Calculated properties

[scalar-relativistic PBE0] isolated system of one neutral bromine atom and one neutral niobium atom, lowest electronic state found, head-on collision, by centre-of-mass energy (remark: not checked against measurements): r_min(E = 1000 eV) = 0.629 angstrom, r_min(E = 3000 eV) = 0.4528 angstrom
[r²SCAN-D4/SMD//B3LYP-D4 with no outer waters] [Cd(H₂O)₇]²⁺ + C₂H₆O₇P₂²⁻ = [Cd(C₂H₆O₇P₂)(H₂O)₄] + 3 H₂O (aqueous), ligand, in any protonation state: 1-hydroxyethane-1,1-diphosphonate (remark: the same calculation in ωB97M-V/SMD missed its lab check; the method's mean absolute error on like measurements is 8.8 log units): log₁₀ K_bind (25 °C) = 14.4
[rev-vdW-DF2 on r²SCAN+rVV10 geometries] amorphous SiCN:H with a hydrogen content of 39 at.% (simulation cell Si₃₆N₂₂C₂₈H₅₄), reaction Si-H + H2 → Si-H + H2 of one molecule with one Si-H bond, mean over 3 typical bonds (remark: barely checked against measurements; the glass is a bond-switching model; probably about 0.2 eV too low, to judge by coupled cluster on molecules): energy of the activated complex relative to the free gas and the bare glass = 2.49 eV, barrier height from the molecule's lowest-energy configuration adjacent to the bond = 2.56 eV
[LAK on r²SCAN geometries] In-Ga-O in the amorphous phase (In:Ga at. ratio 3:1), O atom (bonded to 4 In; 3.35 Å from the defect) at an O vacancy (charge +2; the missing O was bonded to 3 In and 1 Ga; nearest metals In at 2.2 Å, Ga at 2.3 Å, In at 2.3 Å, In at 2.8 Å and Ga at 3.1 Å) (remark: such values missed their lab check; a learned potential made the glass; the sign means little, as η is near 1): C_Q(¹⁷O) = 1.04 MHz
[optB88-vdW//rev-vdW-DF2] Al(C₂H₅)₂* + Ta(CH₃)₃Cl₂* → Al(C₂H₅)₂Cl* + Ta(CH₃)₃Cl* on Al₃Ta(110) (Al termination) (remark: this method puts whole depositions too far uphill; an adsorbed state has a lower form, perhaps behind a barrier): reaction energy at infinite separation of the adsorbed species = -2.10 eV
[r²SCAN] interstitially incorporated O₂ molecule in amorphous-phase Ga₂O₃, at a site beside a void where it rests at charge 0 as a triplet O2 molecule, with O bonded to no metal, and O bonded to no metal, Fermi level at the conduction band minimum, against O2 gas (remark: a learned potential made the glass; not checked against measurements, and a related check on crystals missed; without dispersion; one site in one model): energy required to form the defect in charge state 0 = 0.29 eV, energy required to form the defect in charge state -1 = -0.37 eV, energy required to form the defect in charge state -2 = -1.10 eV
[rev-vdW-DF2] OH-terminated amorphous SiO₂ (4.1 OH nm⁻²), band of the wag of SiH2 bonded to I and O (one mode per cell) at the reacting site after the step O-H* + SiH2I2 → O-SiH2I* + HI, 1.5 nm² cell (remark: such values missed their lab check in r2SCAN+rVV10; one small patch, and a learned potential made the glass; the product may have lower forms): harmonic vibrational wavenumber ν̃ = 829 1/cm
[rev-vdW-DF2] the reaction MoBr4* → MoBr3* + Br* on Mo(110) precovered with 8.0 N per nm², 1.12 nm² cell (remark: this method missed its lab check on clean surfaces' barriers; the layer rearranges into a higher form than its reference, and a lower one may exist; an adsorbed state may be short-lived; it may split as it lands; the saddle has no imaginary mode on a rigid slab): energy barrier for the surface reaction from the adsorbed initial state = 0.48 eV